AlNb in Fd3̄m, fixed WAl cell; r²SCAN; computed band gap: 0.00 eV
In3GaN4 in I-42m, +1% biaxial strain in the (001) plane; GGA-PBEsol; computed band gap: 0.00 eV
Co2HfGa in P4/mmm; r²SCAN; volume per atom: 13.4 Å³ per atom
Zn₂La₃Sr in P4/mmm; WC; near-Fermi-level density of states (DOS, window half-width ≈ 0.2 eV): 1.285 states/eV per atom
MoWCd₂N₄ in P6̄m2, fixed Zn₂WMoN₄ cell; r²SCAN; mean nearest-neighbor separation: 2.111 Å; average distance from the Cd site to its 6 nearest neighbors: 2.240 Å
ordered Ba₀.₅Sr₀.₂₅Ca₀.₂₅ in P4mm; HSE; computed band gap: 0.00 eV
dipotassium monoxide in Pnma; PET-MAD-S 1.6 (machine-learned potential); G_VRH: 14.50 GPa; Young's modulus E in the Hill approximation: 37.16 GPa; Voigt-Reuss-Hill Poisson ratio ν_VRH: 0.281; longitudinal wave velocity of the polycrystalline aggregate: 4.272 km s⁻¹; transverse elastic wave velocity in the polycrystal: 2.357 km s⁻¹; elastic-constant Debye temperature TD: 288.2 K
HfFeSb₂ in P3̄m1; AM05; near-Fermi-level density of states (DOS, window half-width ≈ 0.4 eV): 0.673 states/eV per atom
AuHgRbS₂ in Cmme; RS-DDH; computed band gap: 2.64 eV
Zr₃GeO₈ in I4̄2m; r²SCAN (remark: without LO-TO splitting); ω_max(Γ): 763 cm⁻¹
AlGa₂BP₄ in P3m1, (101̄0) plane strained biaxially by +1.5%; GGA-PBEsol; computed band gap: 0.56 eV
Rh₄As₄SeS₃ in R3; GGA-PBEsol; incompressibility: 162 GPa
PdYLiSi in F4̄3m; r²SCAN; formation energy per atom: -0.73 eV per atom
cesium metaniobate in P4mm; evGW0+BSE; binding energy of the lowest zero-momentum exciton: 0.474 eV; index of refraction at 589 nm (excitons included): 2.031
GaLiPdBa in R3m, fixed BaPdCuGa cell; GGA-PBEsol (remark: without LO-TO splitting); ω_max(Γ): 398 cm⁻¹
Zn₂PdLaCa in Imm2, +2.4% biaxial strain in (100), no Poisson relaxation; r2SCAN+SOC; computed band gap: 0.00 eV